H-modified Cu(111) (1.5 H nm⁻² added to the bare surface), recoil ejection of CuH from the surface, recoil of 4.856 eV along the outward normal given to the entire CuH group with the ligands it shares with neighbours, 9 Cu–Cu and 2 H–Cu surface bonds, Cu 0.96 Å beneath the top atom, cell area 0.66 nm², 0 K, one trajectory; r2SCAN molecular dynamics; sum of the sphere-projected local magnetic moments on the CuH at 13.99 fs: 0.00 Bohr magnetons; sum of the sphere-projected local magnetic moments on the CuH at 29.39 fs: 0.00 Bohr magnetons; sum of the sphere-projected local magnetic moments on the CuH at 44.79 fs: 0.00 Bohr magnetons; sum of the sphere-projected local magnetic moments on the CuH at 62.39 fs: 0.00 Bohr magnetons; sum of the sphere-projected local magnetic moments on the CuH at 82.19 fs: 0.00 Bohr magnetons; sum of the sphere-projected local magnetic moments on the CuH at 110.79 fs: 0.00 Bohr magnetons